Simulation summary

Task: estimate the DFT (r2SCAN) result for CdMg2 (Pnma).
Answer: share of sunlight that a flat surface absorbs 17 %, plasmonic quality −ε1/ε2 at 250 nm 5.81, reflectance at 250 nm 88 %, transmittance of daylight through a film 10 nm thick 15 % and contrast of the reflectance between polarisations at 250 nm 2 points

Task: estimate the DFT (r2SCAN) result for MgBi (P4/nmm).
Answer: share of sunlight that a flat surface absorbs 33 %, plasmonic quality −ε1/ε2 at 250 nm 1.50, reflectance at 250 nm 71 %, transmittance of daylight through a film 10 nm thick 22 %, contrast of the reflectance between polarisations at 250 nm 4 points and ratio of the second-greatest to the greatest of the three principal plasma energies 1

Task: estimate the r²SCAN+rVV10 result for Hg9O2 (C2/m).
Answer: share of sunlight that a flat surface absorbs 31 %, plasmonic quality −ε1/ε2 at 633 nm 0.89, reflectance at 633 nm 67 %, transmittance of daylight through a film 10 nm thick 30 %, contrast of the reflectance between polarisations at 633 nm 17 points and ratio of the second-greatest to the greatest of the three principal plasma energies 1

Q: What does DFT (r2SCAN) give for MnP-type PtGe?
A: The share of sunlight that a flat surface absorbs is 46 %, the plasmonic quality −ε1/ε2 at 800 nm is 0.00, the reflectance at 800 nm is 49 %, the transmittance of daylight through a film 10 nm thick is 21 %, the contrast of the reflectance between polarisations at 800 nm is 11 points and the ratio of the second-greatest to the greatest of the three principal plasma energies is 0.88.

Q: What does DFT (r2SCAN) give for L12 Zn3Nb (Pm-3m)?
A: The share of sunlight that a flat surface absorbs is 52 %, the plasmonic quality −ε1/ε2 at 633 nm is 0.00 and the reflectance at 633 nm is 36 %.

Task: estimate the DFT (r2SCAN) result for Mg3NiPt2Sn3 (I-4m2).
Answer: share of sunlight that a flat surface absorbs 27 %, plasmonic quality −ε1/ε2 at 633 nm 1.28, reflectance at 633 nm 70 %, transmittance of daylight through a film 10 nm thick 48 %, contrast of the reflectance between polarisations at 633 nm 1 points and mean ε2 of the transitions between bands from 800 to 2500 nm 24.9

Q: What does r²SCAN+rVV10 give for PbTi2C MAX phase?
A: The share of sunlight that a flat surface absorbs is 46 %, the plasmonic quality −ε1/ε2 at 633 nm is 0.00, the reflectance at 633 nm is 50 %, the transmittance of daylight through a film 10 nm thick is 27 % and the contrast of the reflectance between polarisations at 633 nm is 19 points.

Task: estimate the DFT (r2SCAN) result for Nb5Ba2O9 (P4/mmm).
Answer: share of sunlight that a flat surface absorbs 62 %, transmittance of daylight through a film 200 nm thick 0.0 % and ratio of the second-greatest to the greatest of the three principal plasma energies 1

Q: What does DFT (r2SCAN) give for MgPtGe (F-43m)?
A: The share of sunlight that a flat surface absorbs is 25 %, the plasmonic quality −ε1/ε2 at 633 nm is 2.56, the reflectance at 633 nm is 83 % and the transmittance of daylight through a film 10 nm thick is 58 %.

Q: What does DFT (r2SCAN) give for In4IrBa (Pmma)?
A: The share of sunlight that a flat surface absorbs is 43 %, the plasmonic quality −ε1/ε2 at 633 nm is 0.16, the reflectance at 633 nm is 61 %, the transmittance of daylight through a film 10 nm thick is 20 % and the contrast of the reflectance between polarisations at 633 nm is 14 points.

Task: estimate the DFT (r2SCAN) result for Al5Zn3Au4 (P-42m).
Answer: share of sunlight that a flat surface absorbs 20 %, plasmonic quality −ε1/ε2 at 633 nm 3.10, reflectance at 633 nm 87 % and transmittance of daylight through a film 10 nm thick 51 %

Task: estimate the DFT (r2SCAN) result for Y3AsS2 (I4/mmm).
Answer: share of sunlight that a flat surface absorbs 42 % and transmittance of daylight through a film 200 nm thick 2 %

Task: estimate the DFT (r2SCAN) result for Ca2CuZn (Amm2).
Answer: share of sunlight that a flat surface absorbs 27 %, plasmonic quality −ε1/ε2 at 555 nm 1.03, reflectance at 555 nm 67 %, transmittance of daylight through a film 10 nm thick 44 %, contrast of the reflectance between polarisations at 555 nm 24 points and ratio of the second-greatest to the greatest of the three principal plasma energies 0.79

Q: What does DFT (r2SCAN) give for SnIn2Ca (P4/mmm)?
A: The share of sunlight that a flat surface absorbs is 19 %, the plasmonic quality −ε1/ε2 at 532 nm is 1.37, the reflectance at 532 nm is 77 %, the transmittance of daylight through a film 10 nm thick is 22 % and the contrast of the reflectance between polarisations at 532 nm is 5 points.

Q: What does r²SCAN+rVV10 give for LuZn2 (Imma)?
A: The share of sunlight that a flat surface absorbs is 35 %, the plasmonic quality −ε1/ε2 at 633 nm is 0.77, the reflectance at 633 nm is 64 %, the transmittance of daylight through a film 10 nm thick is 38 % and the contrast of the reflectance between polarisations at 633 nm is 12 points.

Task: estimate the DFT (r2SCAN) result for Ni2BaSi2 (I4/mmm).
Answer: share of sunlight that a flat surface absorbs 44 %, plasmonic quality −ε1/ε2 at 555 nm 0.37, reflectance at 555 nm 44 %, transmittance of daylight through a film 10 nm thick 49 %, contrast of the reflectance between polarisations at 555 nm 16 points and ratio of the second-greatest to the greatest of the three principal plasma energies 1

Task: estimate the DFT (r2SCAN) result for Hf2CN (R-3m).
Answer: share of sunlight that a flat surface absorbs 37 %, plasmonic quality −ε1/ε2 at 800 nm 3.75, reflectance at 800 nm 87 %, transmittance of daylight through a film 10 nm thick 70 %, contrast of the reflectance between polarisations at 800 nm 9 points and ratio of the second-greatest to the greatest of the three principal plasma energies 1

Q: What does DFT (r2SCAN) give for Ir5Sc2P2 (P4/mmm)?
A: The share of sunlight that a flat surface absorbs is 45 %, the plasmonic quality −ε1/ε2 at 450 nm is 0.00, the reflectance at 450 nm is 53 % and the contrast of the reflectance between polarisations at 450 nm is 2 points.

Q: What does r²SCAN+rVV10 give for Hg2Ba (Imma)?
A: The share of sunlight that a flat surface absorbs is 39 %, the plasmonic quality −ε1/ε2 at 633 nm is 0.43, the reflectance at 633 nm is 58 %, the transmittance of daylight through a film 10 nm thick is 34 % and the contrast of the reflectance between polarisations at 633 nm is 14 points.

Task: estimate the DFT (r2SCAN) result for AlZr2C MAX phase.
Answer: share of sunlight that a flat surface absorbs 50 %, plasmonic quality −ε1/ε2 at 450 nm 0.00, reflectance at 450 nm 47 % and contrast of the reflectance between polarisations at 450 nm 1 points

Q: What does DFT (r2SCAN) give for PbZr2C (P63/mmc)?
A: The share of sunlight that a flat surface absorbs is 45 %, the plasmonic quality −ε1/ε2 at 450 nm is 0.00, the reflectance at 450 nm is 47 % and the contrast of the reflectance between polarisations at 450 nm is 6 points.

Task: estimate the DFT (r2SCAN) result for Pt2SrP (P6222).
Answer: share of sunlight that a flat surface absorbs 51 %, plasmonic quality −ε1/ε2 at 532 nm 0.00, reflectance at 532 nm 45 %, transmittance of daylight through a film 10 nm thick 29 % and contrast of the reflectance between polarisations at 532 nm 6 points

Q: What does DFT (r2SCAN) give for Pt3Mg4Sb4 (P-43m)?
A: The share of sunlight that a flat surface absorbs is 43 %, the plasmonic quality −ε1/ε2 at 633 nm is 0.56, the reflectance at 633 nm is 44 % and the transmittance of daylight through a film 10 nm thick is 66 %.

Q: What does DFT (r2SCAN) give for T2-Mo5SiB2?
A: The share of sunlight that a flat surface absorbs is 33 %, the plasmonic quality −ε1/ε2 at 633 nm is 0.54, the reflectance at 633 nm is 63 %, the transmittance of daylight through a film 10 nm thick is 28 %, the contrast of the reflectance between polarisations at 633 nm is 0 points and the ratio of the second-greatest to the greatest of the three principal plasma energies is 0.91.

Task: estimate the DFT (r2SCAN) result for Zr3P2Te (P63/mmc).
Answer: share of sunlight that a flat surface absorbs 37 %, plasmonic quality −ε1/ε2 at 633 nm 0.89, reflectance at 633 nm 67 %, contrast of the reflectance between polarisations at 633 nm 4 points and ratio of the second-greatest to the greatest of the three principal plasma energies 0.78

Q: What does r²SCAN+rVV10 give for Zn5Li4Si3 (P-6m2)?
A: The share of sunlight that a flat surface absorbs is 34 %, the plasmonic quality −ε1/ε2 at 633 nm is 0.25, the reflectance at 633 nm is 53 %, the transmittance of daylight through a film 10 nm thick is 31 % and the contrast of the reflectance between polarisations at 633 nm is 51 points.

Q: What does DFT (r2SCAN) give for Li2Sr2Hg (I4/mmm)?
A: The share of sunlight that a flat surface absorbs is 28 %, the plasmonic quality −ε1/ε2 at 633 nm is 1.51, the reflectance at 633 nm is 71 %, the transmittance of daylight through a film 10 nm thick is 60 %, the contrast of the reflectance between polarisations at 633 nm is 2 points and the ratio of the second-greatest to the greatest of the three principal plasma energies is 1.

Q: What does DFT (r2SCAN) give for Ga5AgMg2Li2 (P42/m)?
A: The share of sunlight that a flat surface absorbs is 17 %, the plasmonic quality −ε1/ε2 at 300 nm is 2.07, the reflectance at 300 nm is 77 %, the transmittance of daylight through a film 10 nm thick is 14 %, the contrast of the reflectance between polarisations at 300 nm is 2 points and the ratio of the second-greatest to the greatest of the three principal plasma energies is 0.98.

Q: What does DFT (r2SCAN) give for CaPo6Te2 (P4/nmm)?
A: The share of sunlight that a flat surface absorbs is 12 %, the plasmonic quality −ε1/ε2 at 350 nm is 2.05, the reflectance at 350 nm is 70 %, the transmittance of daylight through a film 10 nm thick is 38 %, the contrast of the reflectance between polarisations at 350 nm is 7 points and the ratio of the second-greatest to the greatest of the three principal plasma energies is 1.

Q: What does r²SCAN+rVV10 give for SnNaK (P63/mmc)?
A: The share of sunlight that a flat surface absorbs is 47 %, the plasmonic quality −ε1/ε2 at 1064 nm is 4.02, the reflectance at 1064 nm is 38 %, the transmittance of daylight through a film 10 nm thick is 45 % and the contrast of the reflectance between polarisations at 1064 nm is 85 points.

Q: What does DFT (r2SCAN) give for Pt3Ga2Al4 (P-3m1)?
A: The share of sunlight that a flat surface absorbs is 19 %, the plasmonic quality −ε1/ε2 at 800 nm is 3.21, the reflectance at 800 nm is 90 % and the transmittance of daylight through a film 10 nm thick is 53 %.

Task: estimate the DFT (r2SCAN) result for K4Li5Au (I4/mmm).
Answer: share of sunlight that a flat surface absorbs 20 %, plasmonic quality −ε1/ε2 at 555 nm 2.29, reflectance at 555 nm 78 %, transmittance of daylight through a film 10 nm thick 75 % and contrast of the reflectance between polarisations at 555 nm 26 points